{"compound": "Mg₁₅Si", "space_group": "P6̄m2, No. 187", "system": "neutral magnesium vacancy (site 5 of 5), 48-site supercell", "method": "OFR2", "DOS within ~0.4 eV of E_F [states/eV per atom]": 0.398}
{"compound": "D03 Cu₃Al", "system": "platinum dopant on an aluminum site, sublattice concentration 1/8", "method": "DFT-PBEsol", "DOS within ~0.4 eV of E_F [states/eV per atom]": 0.267}
{"compound": "Nb₆O", "space_group": "C2/m, No. 12", "system": "nitrogen dopant on an oxygen site, sublattice concentration 1/4", "method": "DFT-PBEsol", "DOS within ~0.4 eV of E_F [states/eV per atom]": 0.717}
{"compound": "IrB₃", "space_group": "P6₃/mmc, No. 194", "system": "neutral boron vacancy (6-fold site), 32-site supercell", "method": "DFT-r2SCAN", "DOS within ~0.4 eV of E_F [states/eV per atom]": 0.347}
{"compound": "LaCu2O4", "space_group": "I41/a", "system": "neutral La vacancy, 28-atom cell", "method": "DFT (LDA)", "DOS within ~0.4 eV of E_F [states/eV per atom]": 0.332, "total spin magnetic moment of the cell [Bohr magnetons]": 0.000, "largest atomic spin magnetic moment [Bohr magnetons]": 0.000}
{"compound": "ZrNi₄Ag", "space_group": "F4̄3m, No. 216", "method": "rVV10", "DOS within ~0.4 eV of E_F [states/eV per atom]": 0.822}
{"compound": "beta-Nb₂C", "space_group": "P3̄1m, No. 162", "method": "MS-PBEl", "DOS within ~0.4 eV of E_F [states/eV per atom]": 0.460}
{"compound": "PtBiSe", "space_group": "P2₁3, No. 198", "method": "HISS", "DOS within ~0.4 eV of E_F [states/eV per atom]": 0.348}
{"compound": "Ta7Ag", "space_group": "Im-3m", "method": "DFT-r2SCAN", "DOS within ~0.4 eV of E_F [states/eV per atom]": 1.047, "mixing enthalpy (reference states: Ta and Ag, both in space group Im3̄m) [meV atom⁻¹]": 135.4}
{"compound": "TiMo₈", "space_group": "I4/mmm, No. 139", "method": "HISS", "DOS within ~0.4 eV of E_F [states/eV per atom]": 0.363}
{"compound": "Ti₅FeN₆", "space_group": "C2/m, No. 12", "method": "DFT-HSE06", "remark": "not the ground state", "DOS within ~0.4 eV of E_F [states/eV per atom]": 0.269, "spin polarization ratio near the Fermi energy [%]": -8.02, "largest atomic spin magnetic moment [Bohr magnetons]": 3.565}
{"compound": "AsP3", "space_group": "Cm", "system": "Sn substituting for As, 1 in 12", "method": "rVV10", "DOS within ~0.4 eV of E_F [states/eV per atom]": 0.158}
{"compound": "Mo₂CoAl₉", "space_group": "P1, No. 1", "system": "neutral aluminum-on-molybdenum antisite defect (next to 9 Al and 3 Co), 36-site supercell", "method": "DFT-PBEsol", "DOS within ~0.4 eV of E_F [states/eV per atom]": 0.431, "spin polarization ratio near the Fermi energy [%]": -4.03, "total spin magnetic moment of the cell [Bohr magnetons]": 0.903, "largest atomic spin magnetic moment [Bohr magnetons]": 0.217}
{"compound": "ZrTiAu₆", "space_group": "C2/m, No. 12", "method": "vdW-DF-C09", "DOS within ~0.4 eV of E_F [states/eV per atom]": 0.630}
{"compound": "Ir₂AgZn₉", "space_group": "P4/mmm, No. 123", "system": "nickel dopant on a zinc site (site 1 of 4), sublattice concentration 1/36", "method": "DFT-HSE06", "DOS within ~0.4 eV of E_F [states/eV per atom]": 0.232}
{"compound": "Sc5C", "space_group": "R-3m", "system": "P substituting for C, 1 in 4", "method": "DFT-HSE06", "DOS within ~0.4 eV of E_F [states/eV per atom]": 0.923}
{"compound": "Nb₄BSi", "space_group": "P4/mcc, No. 124", "method": "MS1", "DOS within ~0.4 eV of E_F [states/eV per atom]": 0.475}
{"compound": "Ti₂Sn₂SSe₇", "space_group": "Cm, No. 8", "method": "r2SCAN-L", "DOS within ~0.4 eV of E_F [states/eV per atom]": 0.297}
{"compound": "Sr₂CuNi₃P₄", "space_group": "P4̄m2, No. 115", "system": "neutral phosphorus vacancy (site 1 of 3), 30-site supercell", "method": "DFT-r2SCAN", "DOS within ~0.4 eV of E_F [states/eV per atom]": 0.483}
{"compound": "HfNb2P", "space_group": "Cmcm", "system": "Zr substituting for Hf, 1 in 6", "method": "DFT-HSE06", "DOS within ~0.4 eV of E_F [states/eV per atom]": 0.336}
{"compound": "AgS2", "space_group": "Pa-3", "system": "neutral Ag-on-S antisite, 24-atom cell", "method": "DFT-r2SCAN", "DOS within ~0.4 eV of E_F [states/eV per atom]": 0.442}
{"compound": "Zr8C4O", "space_group": "P-4m2", "system": "B substituting for C (site 3 of 3), 1 in 8", "method": "DFT-PBEsol", "DOS within ~0.4 eV of E_F [states/eV per atom]": 0.550}
{"compound": "MoAl5", "space_group": "R-3c", "system": "Mg substituting for Mo, 1 in 8", "method": "optB88-vdW", "DOS within ~0.4 eV of E_F [states/eV per atom]": 0.304}
{"compound": "Pt₂CuZn", "space_group": "R3̄m, No. 166", "method": "DFT-PBEsol", "remark": "doubtful: it relaxed to a cell whose proportions differ from the given one's by over 8%", "DOS within ~0.4 eV of E_F [states/eV per atom]": 0.474}